{"compound": "monoclinic intermetallic Au2CuSn4", "space_group": "C2/m, monoclinic", "method": "HSE12", "calculated band gap E_g [eV]": 0.0}
{"compound": "tetragonal lanthanum rhodium germanide (LaRhGe)", "space_group": "I4_1md, tetragonal", "system": "(110)-oriented surface, 12.2 Å thick layer", "method": "hybrid DFT (HSE06)", "calculated band gap E_g [eV]": 0.0}
{"compound": "monoclinic Si2CGe", "space_group": "Cm, monoclinic", "system": "(010)-oriented surface, 10.0 Å thick layer", "method": "DFT (r2SCAN)", "calculated band gap E_g [eV]": 0.6}
{"compound": "WSTe", "space_group": "F-43m", "method": "HSE12s", "calculated band gap E_g [eV]": 0.0}
{"compound": "tetragonal intermetallic Cr2Co", "space_group": "I4/mmm, tetragonal", "method": "hybrid DFT (HSE06)", "calculated band gap E_g [eV]": 0.0}
{"compound": "rhombohedral zinc lead fluoride (ZnPbF6)", "space_group": "R-3, rhombohedral", "method": "hybrid DFT (HSE06)", "calculated band gap E_g [eV]": 4.2}
{"compound": "monoclinic W2Re2MoS6Se4", "space_group": "Cm, monoclinic", "method": "r2SCAN+D3(BJ)", "calculated band gap E_g [eV]": 0.0}
{"compound": "monoclinic intermetallic Pt4CuGa", "space_group": "C2/m, monoclinic", "system": "(110)-oriented surface, 10.8 Å thick layer", "method": "HISS", "calculated band gap E_g [eV]": 0.0}
{"compound": "trigonal CaGeSeO6", "space_group": "P312, trigonal", "system": "(11-20)-oriented surface, 9.8 Å thick layer", "method": "hybrid DFT (HSE06)", "calculated band gap E_g [eV]": 4.2}
{"compound": "monoclinic strontium tin selenide (Sr5SnSe6)", "space_group": "C2/m, monoclinic", "method": "TM", "calculated band gap E_g [eV]": 2.0}
{"compound": "TiWCr2N2", "space_group": "P4mm", "system": "(110) surface, 4.1 Å film", "method": "r2SCAN+rVV10", "calculated band gap E_g [eV]": 0.0}
{"compound": "orthorhombic strontium palladium nickel arsenide (Sr2PdNiAs4)", "space_group": "Amm2, orthorhombic", "system": "(110)-oriented surface, 7.8 Å thick layer", "method": "DFT (r2SCAN)", "calculated band gap E_g [eV]": 0.0}
{"compound": "Sr2Pd2Ga", "space_group": "C2/c", "system": "(100) surface, 9.8 Å film", "method": "hybrid DFT (HSE06)", "calculated band gap E_g [eV]": 0.0}
{"compound": "hexagonal molybdenum ruthenium germanide (MoRuGe)", "space_group": "P-6m2, hexagonal", "system": "(11-20)-oriented surface, 6.3 Å thick layer", "method": "hybrid DFT (HSE06)", "calculated band gap E_g [eV]": 0.0}
{"compound": "SrAgBiSe3", "space_group": "P21/m", "system": "(010) surface, 4.2 Å film", "method": "HISS+SOC", "calculated band gap E_g [eV]": 2.4}
{"compound": "monoclinic YClBr2", "space_group": "C2/m, monoclinic", "system": "two-dimensional structure, 2L", "method": "optPBE-vdW", "calculated band gap E_g [eV]": 4.0}